Simulation summary

Q: What does PET-OMat-S (machine-learned potential) give for Ag4TeSe2S3 [C2/m] (remark: doubtful: the cell and its end members may not have kept one structure)?
A: The energy of mixing from Ag4TeSe5 and Ag4TeS5 in the I4/m structure is 5.358 meV/atom.